Calculations on BaAg2SiS3Se (P1) with HSE yield a strong-absorption edge at α = 10 × 10⁴ cm⁻¹ of 3.586 eV, a 589 nm reflectivity of 18.61 %, a 589 nm refractive index of 2.517, a k (589 nm) of 0.002, a 193 nm refractive index of 2.375 and a k (193 nm) of 1.632. With PBE0, we obtain for NaGaTe2 (P-4m2) (+0.5% isotropic strain within the (001) plane) a strong-absorption edge at α = 10 × 10⁴ cm⁻¹ of 3.497 eV, a 589 nm reflectivity of 19.18 %, a 589 nm refractive index of 2.554, a k (589 nm) of 0.105, a 193 nm refractive index of 2.479 and a k (193 nm) of 1.620. With PBE0-1/3, we obtain for Li4CdN2 (C2/m) (+2.4% isotropic strain within the (0001) plane) a strong-absorption edge at α = 10 × 10⁴ cm⁻¹ of 4.069 eV, a 589 nm reflectivity of 15.59 %, a 589 nm refractive index of 2.305, a 193 nm refractive index of 1.920 and a k (193 nm) of 1.238. Calculations on Y2ScTiO6 (R-3) with B1WC yield a strong-absorption edge at α = 10 × 10⁴ cm⁻¹ of 2.255 eV, a 589 nm reflectivity of 18.66 %, a 589 nm refractive index of 2.520, a k (589 nm) of 0.045, a 193 nm refractive index of 2.663 and a k (193 nm) of 0.323. With r²SCAN, we obtain for Ca2AlTaO6 (Fm-3m) (same cell size and shape as Sr2AlTaO6) a strong-absorption edge at α = 10 × 10⁴ cm⁻¹ of 4.880 eV, a 589 nm reflectivity of 12.69 %, a 589 nm refractive index of 2.106, a k (589 nm) of 0.000, a 193 nm refractive index of 2.005 and a k (193 nm) of 0.830. With HSE, we obtain for tetragonal tungsten(VI) oxide (P4/ncc) (under uniaxial strain of -0.75% in the [001] direction) a strong-absorption edge at α = 10 × 10⁴ cm⁻¹ of 2.982 eV, a 589 nm refractive index of 2.738, a 193 nm refractive index of 1.734 and a k (193 nm) of 1.927. When unstrained WO3 (P21/c) is measured, the refractive index is 2.5 (single crystal, 298 K, mean of principal indices, modified Chaulnes method). With TASK, we obtain for K2Ag2TiSe4 (C222) a strong-absorption edge at α = 10 × 10⁴ cm⁻¹ of 2.715 eV, a 589 nm reflectivity of 18.09 %, a 589 nm refractive index of 2.480, a k (589 nm) of 0.009, a 193 nm refractive index of 2.025 and a k (193 nm) of 0.696. With HSE, we obtain for Lu2Ge2O5 (P-3m1) (same cell size and shape as Sc2Ge2O5) a strong-absorption edge at α = 10 × 10⁴ cm⁻¹ of 1.672 eV, a 589 nm reflectivity of 21.62 %, a 589 nm refractive index of 2.641, a k (589 nm) of 0.469, a 193 nm refractive index of 2.547 and a k (193 nm) of 1.820. Calculations on CdTiSi2O7 (C2) with r²SCAN yield a strong-absorption edge at α = 10 × 10⁴ cm⁻¹ of 3.676 eV, a 589 nm reflectivity of 11.64 %, a 589 nm refractive index of 2.036, a k (589 nm) of 0.000, a 193 nm refractive index of 1.882 and a k (193 nm) of 0.561. With HSE, we obtain for chalcopyrite copper gallium diselenide (-1.6% isotropic strain within the (110) plane) a strong-absorption edge at α = 10 × 10⁴ cm⁻¹ of 2.802 eV, a 589 nm reflectivity of 23.66 %, a 589 nm refractive index of 2.881, a k (589 nm) of 0.178, a 193 nm refractive index of 2.579 and a k (193 nm) of 1.738. Experiment gives unstrained CuGaSe2 (I-42d) a refractive index of 2.97 (single crystal, at 810 nm, at 1.53 eV). Calculations on CsMgBiCl6 (P312) (at 3 GPa) with r²SCAN yield a strong-absorption edge at α = 10 × 10⁴ cm⁻¹ of 4.501 eV, a 589 nm reflectivity of 10.23 %, a 589 nm refractive index of 1.940, a k (589 nm) of 0.000, a 193 nm refractive index of 1.506 and a k (193 nm) of 0.940. Calculations on gurimite (barium orthovanadate) (under uniaxial strain of +1% in the [1-100] direction) with GGA-PBEsol yield a strong-absorption edge at α = 10 × 10⁴ cm⁻¹ of 3.945 eV, a 589 nm reflectivity of 15.04 %, a 589 nm refractive index of 2.267, a k (589 nm) of 0.000, a 193 nm refractive index of 2.497 and a k (193 nm) of 1.090. With r²SCAN, we obtain for CdGeZn2O4 (P2/m) a strong-absorption edge at α = 10 × 10⁴ cm⁻¹ of 2.521 eV, a 589 nm reflectivity of 24.92 %, a 589 nm refractive index of 2.957, a k (589 nm) of 0.311, a 193 nm refractive index of 1.750 and a k (193 nm) of 1.129. Calculations on rhombohedral S (R-3) (-1.5% biaxial strain in the (11-20) plane) with HSE06+D3 yield a strong-absorption edge at α = 10 × 10⁴ cm⁻¹ of 4.318 eV, a 589 nm reflectivity of 14.23 %, a 589 nm refractive index of 2.212, a k (589 nm) of 0.000, a 193 nm refractive index of 2.043 and a k (193 nm) of 0.919. In experiments on unstrained S (α, orthorhombic, Fddd), the refractive index is 2.0377 (at 589 nm, orthorhombic). Calculations on Cs2CAs2 (I4/mmm) with SCAN0 yield a strong-absorption edge at α = 10 × 10⁴ cm⁻¹ of 3.059 eV, a 589 nm reflectivity of 13.04 %, a 589 nm refractive index of 2.131, a k (589 nm) of 0.000, a 193 nm refractive index of 1.905 and a k (193 nm) of 0.710. Calculations on NaCl-type magnesium telluride (under uniaxial strain of -0.5% in the [001] direction) with GGA-PBEsol yield a strong-absorption edge at α = 10 × 10⁴ cm⁻¹ of 2.467 eV, a 589 nm reflectivity of 33.21 %, a 589 nm refractive index of 3.720, a k (589 nm) of 0.005, a 193 nm refractive index of 1.150 and a k (193 nm) of 2.720. With r²SCAN, we obtain for chalcopyrite AgGaS2 (I-42d) (+3.6% biaxial strain in the (100) plane) a strong-absorption edge at α = 10 × 10⁴ cm⁻¹ of 2.812 eV, a 589 nm reflectivity of 22.30 %, a 589 nm refractive index of 2.780, a 193 nm refractive index of 2.468 and a k (193 nm) of 1.536. In experiments on unstrained AgGaS2 (chalcopyrite, I-42d), the refractive index is 2.4. With evGW0@PBEsol, we obtain for Hf2TeSeH2Br2 (Pm) a strong-absorption edge at α = 10 × 10⁴ cm⁻¹ of 2.960 eV, a 589 nm reflectivity of 24.24 %, a 589 nm refractive index of 2.940, a k (589 nm) of 0.000, a 193 nm refractive index of 2.374 and a k (193 nm) of 2.023. Calculations on nitrogen (N) (Immm) with LAK yield a strong-absorption edge at α = 10 × 10⁴ cm⁻¹ of 8.764 eV, a 589 nm reflectivity of 2.579 %, a 589 nm refractive index of 1.383, a k (589 nm) of 0.000, a 193 nm refractive index of 1.505 and a k (193 nm) of 0.000. In the lab, N2 (solid) shows a refractive index of 1.22 (at 488 nm, 60 K). Calculations on Sr2HfTiO6 (P4/mmm) (at 10 GPa) with evGW@r2SCAN yield a strong-absorption edge at α = 10 × 10⁴ cm⁻¹ of 6.083 eV, a 589 nm reflectivity of 10.90 %, a 589 nm refractive index of 1.986, a k (589 nm) of 0.000, a 193 nm refractive index of 2.574 and a k (193 nm) of 0.328. With GGA-PBEsol, we obtain for Ca3CdO4 (Pmmm) a strong-absorption edge at α = 10 × 10⁴ cm⁻¹ of 3.761 eV, a 589 nm reflectivity of 14.01 %, a 589 nm refractive index of 2.197, a k (589 nm) of 0.000, a 193 nm refractive index of 2.149 and a k (193 nm) of 0.930. Calculations on Si (P42/mnm) with LC-ωPBE yield a strong-absorption edge at α = 10 × 10⁴ cm⁻¹ of 6.787 eV, a 589 nm reflectivity of 17.51 %, a 589 nm refractive index of 2.439, a k (589 nm) of 0.000, a 193 nm refractive index of 3.378 and a k (193 nm) of 0.003. In the lab, Si (Fd-3m) shows a refractive index of 3.5 (at 1300 nm). With r2SCAN+D3(BJ), we obtain for zinc selenate (ZnSeO4) (I41/a) (under uniaxial strain of +0.75% in the [100] direction) a strong-absorption edge at α = 10 × 10⁴ cm⁻¹ of 4.378 eV, a 589 nm reflectivity of 11.21 %, a 589 nm refractive index of 2.007, a k (589 nm) of 0.000, a 193 nm refractive index of 1.995 and a k (193 nm) of 0.540. Calculations on trirutile zinc tantalate with r²SCAN yield a strong-absorption edge at α = 10 × 10⁴ cm⁻¹ of 3.956 eV, a 589 nm reflectivity of 16.56 %, a 589 nm refractive index of 2.372, a k (589 nm) of 0.000 and a 193 nm refractive index of 1.858. Calculations on La2ScAlO6 (I4/m) with GGA-PBEsol yield a strong-absorption edge at α = 10 × 10⁴ cm⁻¹ of 4.643 eV, a 589 nm reflectivity of 16.23 %, a 589 nm refractive index of 2.349, a k (589 nm) of 0.000, a 193 nm refractive index of 2.628 and a k (193 nm) of 1.022. Calculations on AgAlSe2 (P-4m2) (+3% biaxial strain in the (001) plane) with HSE yield a strong-absorption edge at α = 10 × 10⁴ cm⁻¹ of 3.458 eV, a 589 nm reflectivity of 18.20 %, a 589 nm refractive index of 2.480, a k (589 nm) of 0.126, a 193 nm refractive index of 2.333 and a k (193 nm) of 1.559. In experiments on unstrained AgAlSe2 (chalcopyrite, I-42d), the refractive index is 2.47. Calculations on barium metaniobate (BaNb2O6) (Pmma) with M06-SX yield a strong-absorption edge at α = 10 × 10⁴ cm⁻¹ of 4.772 eV, a 589 nm reflectivity of 13.87 %, a 589 nm refractive index of 2.187, a k (589 nm) of 0.000, a 193 nm refractive index of 2.498 and a k (193 nm) of 1.305. With DD-r2SCANH, we obtain for Xe (Im-3m) (remark: doubtful: the result may owe much to the strain of another method's geometry) a strong-absorption edge at α = 10 × 10⁴ cm⁻¹ of 10.48 eV, a 589 nm reflectivity of 3.160 %, a 589 nm refractive index of 1.432, a 193 nm refractive index of 1.518 and a k (193 nm) of 0.000. Experiment gives Xe (solid, Fm-3m) a refractive index of 1.49 (at 488 nm, 60 K). Calculations on Ca4TeSF4 (Cmmm) (+2.4% uniaxial strain along [010], other dimensions held) with GGA-PBEsol yield a strong-absorption edge at α = 10 × 10⁴ cm⁻¹ of 3.078 eV, a 589 nm reflectivity of 16.98 %, a 589 nm refractive index of 2.401, a k (589 nm) of 0.000, a 193 nm refractive index of 1.502 and a k (193 nm) of 1.573. With BEEF-vdW, we obtain for LaMoN3 (Ama2) (same cell size and shape as YMoN3) a strong-absorption edge at α = 10 × 10⁴ cm⁻¹ of 2.096 eV, a 589 nm reflectivity of 32.78 %, a 589 nm refractive index of 3.611, a k (589 nm) of 0.478, a 193 nm refractive index of 2.132 and a k (193 nm) of 1.633. Calculations on Mg2Lu2O5 (P63/mmc) with SCAN yield a strong-absorption edge at α = 10 × 10⁴ cm⁻¹ of 4.949 eV, a 589 nm reflectivity of 10.00 %, a 589 nm refractive index of 1.925, a k (589 nm) of 0.000, a 193 nm refractive index of 2.184 and a k (193 nm) of 0.587. With r²SCAN, we obtain for silver metavanadate (AgVO3) (C2/m) a strong-absorption edge at α = 10 × 10⁴ cm⁻¹ of 2.344 eV, a k (589 nm) of 0.086 and a 193 nm refractive index of 1.910.